Computed values

- gaseous Hf(NEt2)2, name: bis(diethylamido)hafnium: binary-encounter-Bethe (BEB) theory on G0W0 levels//ωB97X-D3(BJ) (remark: not checked against measurements) total ionization cross section at an incident electron energy of 50 eV 34.5 Å², total ionization cross section at an incident electron energy of 70 eV 35.7 Å², total ionization cross section at an incident electron energy of 100 eV 34.2 Å², total ionization cross section at an incident electron energy of 200 eV 26.6 Å², total ionization cross section at an incident electron energy of 500 eV 15.4 Å², total ionization cross section at an incident electron energy of 1000 eV 9.25 Å²
- aluminum nitride AlN (space group P6₃mc, #186), ordered alloy with C on 1 of 8 N sites, wurtzite structure, neutral Al8N7C cell of symmetry Cm, in tension along [0001], other stresses relaxed: DFT-r2SCAN (remark: the structure may change to another form before the highest stress; the cell distorts with no load, and only one orientation of that was followed) volumetric strain at a tensile strain of 18.4% 14.1 %
- clean (110) surface of molybdenum, one impact of a neutral 75 eV Ar atom, incident along the normal, on a line that passes 0.87 Å from Mo at the top and 0.84 Å from Mo 2.1 Å below the top, slab at 0 K: r2SCAN molecular dynamics (remark: one trajectory, not a mean) maximum depth d_max of Ar below the topmost host atom (negative above it) 0.81 angstrom, closest approach d_min of the incident particle to any Mo atom 1.36 angstrom, maximum recoil energy of any Mo target atom 23.69 eV
- elementary step SiI₃N(C(CH₃)(NCH₃))(CH₃)* → SiI₃* + Me-amd* on Ni/Si-terminated NiSi(010), axis setting b < a < c, Me-amd: N,N'-dimethylacetamidinate: rev-vdW-DF2 (remark: this method missed its lab check; the path may rise further; only an estimate, as no saddle converged; further bonds break past the saddle) saddle-point energy with respect to the gaseous reactant -1.53 eV
- zinc-blende InP (space group F-43m), Mg on In's site next to O on P's site, charge 0, C3v symmetry, atom: the defect's Mg, with 1 O and 3 P as neighbours: DFT-r2SCAN largest principal self-force constant with all other atoms frozen 5.97 eV/Å², on-site force constant along the intermediate principal axis (all other atoms fixed) 5.36 eV/Å², smallest eigenvalue of the on-site force-constant matrix with all other atoms held fixed 5.35 eV/Å²
- zinc blende GaN with Be on 12.5% of the cation sites and Sn on 12.5% of the cation sites, stress-free, one quasi-random Ga36Be6Sn6N48 cell: DFT-PBEsol (remark: not checked against measurements) a lattice parameter 4.490 angstrom
- amorphous Ga-Zn oxide (Ga:Zn = 5:1), O atom (bonded to 3 Ga; 2.75 Å from the defect) at an O vacancy with one H 2.2 Å away (charge -1; as H on metal; the missing O was bonded to 2 Ga and 1 Zn; the metals nearest to the vacant site are Ga at 1.6 Å, Ga at 1.7 Å, Zn at 2.4 Å, Ga at 3.0 Å and Ga at 3.1 Å): HSE06 on r2SCAN geometries (remark: such values missed their lab check; a learned potential made the glass; metals trap two of the electrons) ¹⁷O quadrupolar coupling constant C_Q 6.32 MHz
- diamond cubic Si, Ni–Al defect pair (Niᵢ–Al_Si), net spin 1 μB at charge 0 and 0 μB at charge -1: DFT-r2SCAN (remark: such values missed their lab check) lattice relaxation energy in charge state 0, starting from the relaxed structure of charge state -1 0.09 eV, SHR in charge state 0, from the geometry of charge state -1 8.8, effective mode energy in charge state 0, one-dimensional 0/-1 configuration coordinate 10 meV, lattice relaxation energy in charge state -1, starting from the relaxed structure of charge state 0 0.09 eV, SHR in charge state -1, from the geometry of charge state 0 8.7, effective mode energy in charge state -1, one-dimensional 0/-1 configuration coordinate 11 meV
- SiH2CH3 adsorbed on Si-terminated MnP-type RhSi(011) (axes b < a < c) precovered with 4.4 CH2CHCH2 per nm², 1.58 nm² cell: rev-vdW-DF2 (remark: this method missed its lab check on clean surfaces) formation energy (gas-phase references: CH₄, SiH₄, H₂) -0.11 eV, shift in adsorption energy vs. the clean surface (positive if weaker) 0.91 eV
- monoclinic HfO₂, N–Ca defect pair (NO–CaHf), charge +1, spin 1, on the O site with 3 Hf at a mean 2.08 Å, about C1 symmetry, nucleus: Hf with 6 O at 2.04 to 2.20 Å and 1 N at 2.30 Å, 2.3 Å from the atom with the most spin: r2SCAN on HSE06 geometries (remark: the isotropic part lacks core polarization) Hf-177 isotropic HFCC 9.83 MHz, dipolar ¹⁷⁷Hf hyperfine coupling constant T (A∥ = a_iso + 2T) 3.34 MHz
- breakdown of COOH already adsorbed on Si/Ti-terminated Ti₅Si₃(0001) into CO* and OH*: harmonic transition-state theory on RPBE//rev-vdW-DF2 (remark: the program warned about an electronic state) lg(k_fwd/s⁻¹) at 200 °C 12.8, lg(k_fwd/s⁻¹) at 300 °C 12.8, lg(k_fwd/s⁻¹) at 400 °C 12.8, log10 of the backward rate constant in site⁻¹ s⁻¹ at 300 °C and unit coverages -5.2
- zinc-blende ZnSe (space group F-43m, #216), vacancy–Li defect pair (VZn–LiZn), charge -1, atom: Li with 4 Se at 2.44 to 3.13 Å, part of the defect: r2SCAN ΔSCF (remark: such values missed their lab check, which had only other elements) Li 1s binding energy minus that of lithium substituting for zinc in charge state -1 0.88 eV, initial-state contribution to the Li 1s core-level shift relative to substitutional Li on the Zn site in charge state -1 0.72 eV, final-state contribution to the Li 1s core-level shift relative to Li on the Zn site in charge state -1 0.16 eV
- the reaction SiHCl3* → SiHCl2* + Cl* on Si-terminated Mo3Si(110) precovered with 14.8 F per nm², 1.35 nm² cell: harmonic transition-state theory on optB88-vdW//rev-vdW-DF2 (remark: the same calculation in rev-vdW-DF2 missed its lab check on clean surfaces' barriers; the surface itself rearranges; the layer rearranges into a lower form than its reference; the layer has a lower arrangement that the search missed; the barrier may be too high, as the path starts above the reactants' lowest state; counts from the reactant's rearranged layer; the top may be too high, as its layer is in a higher form than the reactant's; may include a further rebuilding of the surface; a lower path may have been missed) lg(k_fwd/s⁻¹) at 200 °C -28.1, lg(k_fwd/s⁻¹) at 300 °C -21.2, lg(k_fwd/s⁻¹) at 400 °C -16.4
- α-cristobalite SiO2(101) with 4.9 single silanols per nm², after adding 2.5 HF per nm², one impact of a neutral 50 eV Ar atom, incident along the normal, on a line that passes 1.30 Å from O 1.1 Å below the top and 0.26 Å from Si 2.1 Å below the top, slab at 0 K, depths below the host's highest atom, negative above it: r2SCAN molecular dynamics (remark: one trajectory, not a mean) potential energy change ΔV at 302.3 fs along the trajectory 16.76 eV, potential energy change ΔV at 464.2 fs along the trajectory 12.88 eV
- glassy AlOF, ligand transfer F* + SiCl(CH3)3 → Cl* + SiF(CH3)3, which hands Cl to a top Al atom (originally bonded to 4 F and 2 O), 1.39 nm² cell: HSE06-D3(BJ)//r2SCAN+rVV10 (remark: r2SCAN+rVV10 missed its lab check on barriers; a more strongly bound state lies off this path; one site of one small amorphous model; the starting site has a lower form) overall barrier including desorption (largest rise from any state to a later one) 1.31 eV
- 2×1-reconstructed Ge(001), otherwise H-terminated, reaction AsH3(g) → AsH2* + H* (dissociative adsorption; AsH2 goes to the Ge atom and H to the Sn atom) at the two atoms of one dimer (bare Ge and bare Sn), 2.56 nm² cell: HSE06-D3(BJ)//r2SCAN+rVV10 (remark: not checked against measurements) precursor-state adsorption energy before reaction (negative = bound) -0.95 eV, reaction energy relative to the separated reactants -1.65 eV
- amorphous indium gallium zinc oxide with an atomic ratio of In:Ga:Zn = 3:2:1, O atom (bonded to 3 In and 1 Ga; 3.89 Å from the defect) at an O vacancy holding one H (charge -1; as H on metal; the missing O was bonded to 1 In, 1 Ga and 1 Zn; nearest metals In at 1.9 Å, Ga at 2.0 Å, Zn at 2.4 Å, In at 2.5 Å and Ga at 3.0 Å): DFT-r2SCAN (remark: not checked against measurements; a learned potential made the glass; it may ionize in a larger cell; metals trap two of the electrons, and in HSE06 such forms are almost never as stable as charge +1; includes a lasting rearrangement of the glass; without the cell's charged background, about 0.2 eV higher per unit of positive charge; with the core hole its sign may differ) initial-state chemical shift of the O 1s binding energy from its mean in the defect-free film -0.02 eV, initial-state O 1s core-level shift (CLS) from the same atom's binding energy in the pristine structure -0.26 eV
- amorphous indium gallium zinc oxide with an atomic ratio of In:Ga:Zn = 1:3:6, O atom (bonded to 1 Ga and 3 Zn; to 1 Ga and 2 Zn without the defect; 3.46 Å from the defect) at interstitial H (charge -1; as a hydroxyl; nearest metals Zn at 2.4 Å, Zn at 2.4 Å, Ga at 2.6 Å, In at 2.7 Å and Ga at 3.0 Å): HSE06 on r2SCAN geometries (remark: such values missed their lab check; a learned potential made the glass; metals trap two of the electrons, and in HSE06 such forms are almost never as stable as charge +1; includes a lasting rearrangement of the glass; the sign means little, as η is near 1) ¹⁷O quadrupolar coupling constant C_Q -2.54 MHz
- acetylacetone (enol) adsorbed on GaN(0001), with three Cl for every four top Ga atoms, coverage 0.95 per nm², intact: ωB97M-V//r2SCAN+rVV10 (remark: not checked against measurements; the slab has an unscreened polarization field) binding energy to the surface (negative if bound) -0.55 eV
- (0001)-oriented wurtzite Al₀.₆₇Sc₀.₃₃N between shorted (111)-oriented platinum electrodes, 8 cation planes thick, ordered alloy with zigzag chains of the rarer cation, fcc Pt strained to fit the film, abrupt single-domain model, with Ta in place of the metal of the electrode's first plane at its top interface, polarized away from the top interface, at the interface that the polarization points toward: r2SCAN+rVV10 (remark: not checked against measurements; an electrode reconstructed) interfacial separation (outermost film cations to first electrode plane) 2.40 angstrom, electrode rumpling (first atomic layer) 0.10 angstrom, total Bader charge in the interface-side half of the electrode slab -5.91 e/nm², average Bader charge of the film's outermost N atoms -2.18 e, height of the film's outermost N atom relative to its last cation plane -0.50 angstrom
- amorphous phase of Ti₆₀B₁₅N₂₅, melt-quenched: DFT-PBEsol (remark: some light atoms bonded to each other; a learned potential made the glass) shortest B–B distance 1.65 angstrom, minimum B–N interatomic distance 1.45 angstrom, minimum B–Ti interatomic distance 2.09 angstrom, shortest N–N distance 2.45 angstrom, minimum N–Ti interatomic distance 1.90 angstrom, shortest Ti–Ti distance 2.34 angstrom
- MoSi₂(110)/w-Al₀.₈₆Sc₀.₁₄N(0001)/MoSi₂(110) heterostructure under short-circuit boundary conditions, 8 cation planes thick, ordered alloy with zigzag chains of the rarer cation, tetragonal MoSi2 strained to fit the film, abrupt single-domain model, planes counted from the interface that the polarization points away from: r2SCAN+rVV10 (remark: not checked against measurements; the electrode is strained by up to 7.5%; an electrode reconstructed) polar cation–anion offset (out of plane, cation plane no. 7) 0.56 angstrom, polar cation–anion offset (out of plane, cation plane no. 8) 0.60 angstrom
- PH₃ adsorbed on the Al/Cu-terminated (001) surface of η2-CuAl, indexed with b < c < a: rev-vdW-DF2 shortest interfacial P–Al bond, adsorbate P to surface Al 2.49 angstrom, P–H bond length in the adsorbate 1.42 angstrom
- the reaction CH3N(CH3)CH2CH2NCH3* → CH3N(CH3)CH2CHNCH3* + H* on Al-terminated Ni2Al3(10-11): harmonic transition-state theory on rev-vdW-DF2 (remark: this method missed its lab check on barriers) lg(k_fwd/s⁻¹) at 200 °C 0.7, lg(k_fwd/s⁻¹) at 300 °C 3.1, lg(k_fwd/s⁻¹) at 400 °C 4.7, log10 of the backward rate constant in site⁻¹ s⁻¹ at 300 °C and unit coverages -0.7
- monolayer of WSe2, one impact of a neutral 25 eV Kr atom, incident along the normal, aimed at a point 0.1 Å from the highest W atom, on a line that passes 1.84 Å from Se at the top and 1.87 Å from Se at the top, slab at 0 K, at the moment of the greatest force on the projectile: DFT-r2SCAN (remark: not checked against measurements; one trajectory, not a mean) potential energy with respect to the substrate at rest and the projectile at infinite separation 14.70 eV
- V_O near the interface of SiO₂ on Si₀.₅Ge₀.₅(001), Si₀.₅Ge₀.₅ lattice-matched in plane to Si, 5.7 Å into the amorphous SiO2 from interface 1, total charge +1, reaction: Si-H-Si → Si-Si + H on a nearby anion: r2SCAN + harmonic transition-state theory (remark: one path at one site in one model; only H's modes are counted; no tunnelling; not checked against measurements) kH/kD for the forward reaction at 125 °C 1.7, kH/kD for the forward reaction at 400 °C 1.5
- the reaction SiH2I2* → SiH2I* + I* on Co/Si-terminated CoSi(100) precovered with 5.1 I per nm², 1.17 nm² cell: optB88-vdW//rev-vdW-DF2 (remark: the same calculation in rev-vdW-DF2 missed its lab check on clean surfaces' barriers; the layer rearranges into a higher form than its reference, and a lower one may exist; the search may have missed a lower arrangement of the layer; any barrier to entering the layer is left out; only an estimate, as no saddle converged) saddle-point energy with respect to the gaseous reactant 0.97 eV
- cubic indium aluminum phosphide InAl₃P₄ (space group P-43m, #215), Sb on the In site (SbIn), an ordered alloy: DFT-r2SCAN no. of unpaired electrons for defect charge +2 0.0, no. of unpaired electrons for defect charge +1 1, no. of unpaired electrons for defect charge 0 0.0, no. of unpaired electrons for defect charge -1 1, Sb site-projected magnetic moment inside the PAW augmentation sphere, defect charge +1 0.09 μ_B, Sb site-projected magnetic moment inside the PAW augmentation sphere, defect charge -1 0.18 μ_B
- ZrO₂(-111) (monoclinic, hydroxylated, bridging OH at 4.5 nm⁻²), intact adsorbed MeSH, coverage 0.75 per nm²: r2SCAN on r2SCAN+rVV10 geometries (remark: at best metastable, as a reacted form is lower) adsorption-induced vacuum level shift ΔE_vac (relative to the surface without adsorbate) -0.26 eV
- cubic Y2O3 (space group Ia-3), N on O's site next to a vacancy of O, charge 0, spin 1/2, about C1 symmetry, nucleus: Y with 5 O at 2.18 to 2.27 Å, 4.21 Å from the atom with the most spin: PBEsol on HSE06 geometries (remark: hardly checked against measurements for such a metal; the orbital term is left out, and may be large; the isotropic part lacks core polarization) isotropic hyperfine constant a of yttrium-89 -57.7 MHz, ⁸⁹Y dipolar hyperfine coupling constant T (A∥ = A_iso + 2T) -5.54 MHz
- tetragonal molybdenum silicide MoSi₂ (space group I4/mmm, #139), migration of the S interstitial: r2SCAN+rVV10 on rescaled r2SCAN geometries (remark: not checked against measurements) classical (001) in-plane migration barrier (no ZPE) 1.11 eV, Em in the (001) plane (incl. r2SCAN ZPE) 1.10 eV
- free-standing (101) slab of tetragonal (P42/nmc) HfO₂ with 6 cation layers, indexed on a 3.6 × 3.6 × 5.2 Å cell, with 2 H2O taken up on each face, doped with 2 La for Hf and 1 O vacancy per 45 Å² cell, dopants in the outermost cation layer at the face with the lower vacuum level before doping: LDA on r2SCAN+rVV10 geometries (remark: the same calculation in r2SCAN+rVV10 missed its lab check; includes the doped film's leaving its phase; includes a lasting rearrangement of the host; the doped film is only metastable with the dopants in the middle) energy of segregation from the slab's innermost layers (negative when energetically favourable) -0.530 eV per La